DFT results

When an In atom (bonded to 6 O; 3.07 Å from the defect) at interstitial H (charge -1; as H on metal; nearest metals Zn at 1.7 Å, Zn at 1.8 Å, In at 3.1 Å, In at 3.4 Å and Zn at 3.7 Å) in low-density amorphous InGaZnO4 (5.24 g/cm³) is calculated with LAK on r²SCAN geometries (remark: such values missed their lab check, which had only other elements; a learned potential made the glass; the structure isn't a minimum in HSE06; usually not the lowest form at this charge; includes a lasting rearrangement of the glass), the ¹¹⁵In nuclear quadrupole coupling constant (C_Q) is -148 MHz.